First-principles data

compound  system  functional  remark  result
RbBr  neutral Br vacancy, rock-salt, charge 0, unpaired electrons: 1  r2SCAN meta-GGA  this method missed its lab check  formation energy (against half a free Br2 molecule) 4.46 eV
KBr  Schottky pair, rock-salt  RPA+ on HSE06's orbitals  -  formation energy (far apart and fully charged) 2.36 eV
SrCl$_2$  neutral missing Cl atom ($\mathrm{v_{Cl}}$), fluorite-type, neutral, unpaired electrons: 1  r2SCAN meta-GGA  this method missed its lab check  formation energy (against half a free Cl2 molecule) 4.85 eV
SrF$_2$  neutral missing F atom ($\mathrm{v_{F}}$), fluorite-type, neutral, unpaired electrons: 1  HSE06 hybrid DFT  not checked against measurements  formation energy (against half a free F2 molecule) 6.77 eV
InGaZnO$_4$  neutral missing O atom ($\mathrm{v_{O}}$) (on the site with bonds of Ga 1.94, In 2.21, In 2.21, In 2.23 Å), ordered crystalline, neutral  HSE06 hybrid DFT  this method missed its lab check  formation energy (against half a free O2 molecule) 4.60 eV
Ga2O3  neutral O vacancy (on the site with bonds of Ga 1.84, Ga 1.84, Ga 1.94 Å), β-phase, charge 0  HSE06 hybrid DFT  this method missed its lab check  formation energy (against half a free O2 molecule) 4.15 eV
ThO$_2$  neutral missing O atom ($\mathrm{v_{O}}$), fluorite-type, neutral  HSE06 hybrid DFT  this method missed its lab check  formation energy (against half a free O2 molecule) 6.95 eV
ordered Hf$_{0.5}$Zr$_{0.5}$O$_2$  neutral missing O atom ($\mathrm{v_{O}}$) (on the site with bonds of Zr 2.13, Hf 2.13, Hf 2.25, Zr 2.26 Å), ordered ferroelectric, neutral  RPA+ on r2SCAN's orbitals  this method missed its lab check  formation energy (against half a free O2 molecule) 6.50 eV
NaI  Schottky pair, rock-salt  RPA+ on r2SCAN's orbitals  -  formation energy (far apart and fully charged) 1.77 eV
CsF  Schottky pair, rock-salt  RPA+ on r2SCAN's orbitals  -  formation energy (far apart and fully charged) 1.89 eV
YOF  neutral missing O atom ($\mathrm{v_{O}}$), rhombohedral, neutral  RPA+ on r2SCAN's orbitals  this method missed its lab check  formation energy (against half a free O2 molecule) 7.25 eV
La2O3  neutral O vacancy (on the site with bonds of La 2.73, La 2.73, La 2.73, La 2.73, La 2.73, La 2.73 Å), hexagonal, charge 0  CCSD(T) embedded in RPA+  this method missed its lab check  formation energy (against half a free O2 molecule) 6.87 eV
LiBr  neutral missing Br atom ($\mathrm{v_{Br}}$), rock-salt, neutral, unpaired electrons: 1  r2SCAN meta-GGA  this method missed its lab check  formation energy (against half a free Br2 molecule) 4.57 eV
CsCl  neutral missing Cl atom ($\mathrm{v_{Cl}}$), CsCl-type, neutral, unpaired electrons: 1  r2SCAN meta-GGA  this method missed its lab check  formation energy (against half a free Cl2 molecule) 4.87 eV
HfO$_2$  neutral missing O atom ($\mathrm{v_{O}}$) (on the site with bonds of Hf 2.04, Hf 2.05, Hf 2.14 Å), monoclinic, neutral  CCSD(T) embedded in RPA+  this method missed its lab check  formation energy (against half a free O2 molecule) 7.09 eV
CaO  neutral missing O atom ($\mathrm{v_{O}}$), rock-salt, neutral  CCSD(T) embedded in RPA+  this method missed its lab check  formation energy (against half a free O2 molecule) 7.44 eV
KF  neutral F vacancy, rock-salt, charge 0, unpaired electrons: 1  HSE06 hybrid DFT  not checked against measurements  formation energy (against half a free F2 molecule) 6.49 eV
Al$_2$O$_3$  neutral missing O atom ($\mathrm{v_{O}}$) (on the site with bonds of Al 1.75, Al 1.75, Al 1.87 Å), θ-phase, neutral  RPA+ on r2SCAN's orbitals  this method missed its lab check  formation energy (against half a free O2 molecule) 6.75 eV
ZrSiO$_4$  neutral missing O atom ($\mathrm{v_{O}}$), zircon-type, neutral  RPA+ on r2SCAN's orbitals  this method missed its lab check  formation energy (against half a free O2 molecule) 6.09 eV
ZrO2  neutral O vacancy (on the site with bonds of Zr 2.05, Zr 2.07, Zr 2.16 Å), monoclinic, charge 0  r2SCAN meta-GGA  this method missed its lab check  formation energy (against half a free O2 molecule) 6.55 eV
CaF$_2$  neutral missing F atom ($\mathrm{v_{F}}$), fluorite-type, neutral, unpaired electrons: 1  CCSD(T) embedded in RPA+  not checked against measurements  formation energy (against half a free F2 molecule) 7.28 eV
LiF  neutral missing F atom ($\mathrm{v_{F}}$), rock-salt, neutral, unpaired electrons: 1  r2SCAN meta-GGA  not checked against measurements  formation energy (against half a free F2 molecule) 7.50 eV
CsI  neutral missing I atom ($\mathrm{v_{I}}$), CsCl-type, neutral, unpaired electrons: 1  HSE06 hybrid DFT  this method missed its lab check  formation energy (against half a free I2 molecule) 3.83 eV
Y$_2$O$_3$  neutral missing O atom ($\mathrm{v_{O}}$), bixbyite, neutral  RPA+ on r2SCAN's orbitals  this method missed its lab check  formation energy (against half a free O2 molecule) 6.99 eV
LiI  Schottky pair, rock-salt  RPA+ on r2SCAN's orbitals  -  formation energy (far apart and fully charged) 1.10 eV
YF$_3$  neutral missing F atom ($\mathrm{v_{F}}$) (on the site with bonds of Y 2.29, Y 2.30, Y 2.30 Å), orthorhombic, neutral, unpaired electrons: 1  RPA+ on r2SCAN's orbitals  not checked against measurements  formation energy (against half a free F2 molecule) 6.94 eV
NaCl  neutral Cl vacancy, rock-salt, charge 0, unpaired electrons: 1  HSE06 hybrid DFT  this method missed its lab check  formation energy (against half a free Cl2 molecule) 4.67 eV
GeO$_2$  neutral missing O atom ($\mathrm{v_{O}}$), rutile, neutral  RPA+ on r2SCAN's orbitals  this method missed its lab check  formation energy (against half a free O2 molecule) 5.31 eV